GGA-PBE predicts that rhombohedral Cu2NiS8Ti3 (R-3m) has an a-axis lattice constant of 6.990 Å and a unit-cell parameter c of 17.50 Å.
PBE+D3(BJ) gives a (100)-oriented surface of ε-Ag3Sn (Pmmn) (4.9 Å film) a DOS near EF (about ±0.2 eV) of 0.528 states/eV per atom.
PW91 predicts that orthorhombic Al4Cu (Immm) has a DOS near EF (about ±0.2 eV) of 0.400 states/eV per atom.
r2SCAN0 predicts that a neutral In-on-Sb antisite defect (next to 1 Al and 3 In) in trigonal ordered In0.5Al0.5Sb (P3m1) (36-atom cell) (remark: doubtful) has a net spin magnetic moment per cell of 2 Bohr magnetons.
DFT-LDA gives a (11-20)-oriented surface of rhombohedral ordered Sn0.5Ge0.5Se0.5Te0.5 (R3m) (6.3 Å film) an ionization potential of 4.7 eV.
PBE+D3(BJ) predicts that a two-dimensional crystal of monoclinic AgBr4Sb (P2/m) (3 layers) has a harmonic mean of the directional hole effective masses of 1.480 m₀.
PBE+D3(BJ) gives monoclinic SSe2 (C2) a mass per unit volume of 4.403 g/cc, a mean NN distance of 2.268 Å, an average nearest-neighbor distance around Se (CN = 2) of 2.351 Å and an average nearest-neighbor distance around S (CN = 2) of 2.268 Å.
r2SCAN+D3(BJ) predicts that a two-dimensional crystal of monoclinic BiSbSeTe2 (C2/m) (1 layer) has an E_f of -0.2 eV/atom.
GGA-PBE gives rhombohedral ordered NiZr0.5Ti0.5O3 (R3) an a-axis lattice constant of 5.218 Å and a unit-cell parameter c of 13.86 Å.
GGA-PBE gives a neutral Nb vacancy in HfZrNb2O8 (Pmm2) (24-atom cell) a DOS near EF (about ±0.4 eV) of 0.217 states/eV per atom.
rVV10 gives rhombohedral BiGeS4Sb (R3m) an a-axis lattice constant of 3.991 Å, a unit-cell parameter c of 37.51 Å, a mass per unit volume of 5.118 g/cc, a mean NN distance of 2.739 Å and an average nearest-neighbor distance around Ge (CN = 6) of 2.768 Å.
GGA-PBEsol gives Bi2O2Se (I4/mmm) a calculated band gap of 0.4 eV.
GGA-PBEsol gives tetragonal Ga3S4Sb (I4/mmm) (remark: without LO-TO splitting) a highest optical phonon frequency at Γ of 199 1/cm.
GGA-PBE gives orthorhombic ordered Mg0.5Zn0.5Se0.25Te0.75 (Pmm2) an electron effective mass m* of 0.13 m₀.
GGA-PBEsol predicts that a neutral vacant Ga site in rhombohedral ordered Ga0.5Al0.5P (R3m) (28-atom cell) (remark: doubtful: the moment doesn't fit the electron count, so bands are partly filled on this k-mesh) has a net spin magnetic moment per cell of 1.15 Bohr magnetons and a largest atomic spin magnetic moment of 0.169 Bohr magnetons.
GGA-PBEsol gives As substituting for Te in alpha-GeTe (R3m) (under +1% of biaxial strain in the (0001) plane, 1 in 16) an a-axis lattice constant of 4.197 Å, a unit-cell parameter c of 10.17 Å, a mean dopant–neighbour distance over the 6 closest atoms of 2.798 Å and a relative change in mean atomic volume of -1.733 %.
GGA-PBEsol gives a (110) film of InSb (about 9 Å thick, with As for the outermost Sb) an electron affinity (EA) of 4.1 eV.
r2SCAN+D4 predicts that a neutral In-on-Al antisite (next to 2 As, 2 P and 2 Sb) in Al3InPAs2Sb (Amm2) (32-atom cell) has a DOS near EF (about ±0.4 eV) of 0.343 states/eV per atom.
GGA-PBEsol predicts that a (110)-oriented surface of cubic AgGeLi2 (Fm-3m) (4.4 Å film) has a γ_surf of 0.6 J/m².
PET-MAD-S 1.6 (machine-learned potential) predicts that a (001)-oriented surface of orthorhombic C3HfTa2 (Immm) (4.8 Å film) has a γ_surf of 4.1 J/m².
r²SCAN predicts that Cd8ZnHg3S2Se10 (P1) has a harmonic mean of the directional hole effective masses of 0.207 m₀ and a ΔH_mix relative to Cd4Hg2SSe5 (Cm) and Cd4Zn2SSe5 (Cm) of -0.611 meV atom⁻¹.
GGA-PBE gives V substituting for Ta in Ta2NbGe6 (C222) (1 in 8) a DOS near EF (about ±0.4 eV) of 0.366 states/eV per atom.
GGA-PBE predicts that a (0001)-cut slab of NiPt2 (about 13 Å thick ({111} on the underlying cubic axes), with Ir for the outermost Pt) (remark: doubtful) has a magnetic moment of 0.5 μB/atom.
DFT-LDA predicts that O substituting for N in gamma-Ge3N4 (Fd-3m) (1 in 16) has a ΔE_sub of -1.0 eV.
GGA-PBE predicts that a (010)-oriented surface of orthorhombic Ge3LiSr2 (Pnnm) (11.7 Å film) has a calculated band gap of 0.0 eV.
HSE06@PBE gives a (10-10) film of BaCl2 (about 14 Å thick, with F for the outermost Cl) an ionization potential of 7.8 eV.
HSE06@PBE predicts that a (001)-cut slab of MgS (about 10 Å thick, with Ca for the outermost Mg) has an electron affinity (EA) of 1.4 eV.
r²SCAN predicts that a neutral vacant Li site in cubic LiMnPd2 (Fm-3m) (32-atom cell) has a DOS near EF (about ±0.4 eV) of 0.245 states/eV per atom, a spin polarization ratio near the Fermi energy of -6.21 % and a largest atomic spin magnetic moment of 4.074 Bohr magnetons.
GGA-PBE predicts that the (11-20) surface of HfTaC2 (R-3m) (4.8 Å film) has a γ_surf of 3.6 J/m².
DFT-LDA gives monoclinic Au2P3 (C2/m) (remark: doubtful: it includes the strain energy of another functional's geometry) an E_f of -0.1 eV/atom. Experiment gives it a formation enthalpy of -97.5 kJ/mol, or -0.202 eV/atom (one of two discordant reported values).
GGA-PBE predicts that the (001) surface of HfTa2Si6 (C222) (6.6 Å film) has a DOS near EF (about ±0.2 eV) of 0.935 states/eV per atom.
GGA-PBE predicts that trigonal ordered In0.5Ga0.5P0.5Sb0.5 (P3m1) has an E_f of -0.1 eV/atom.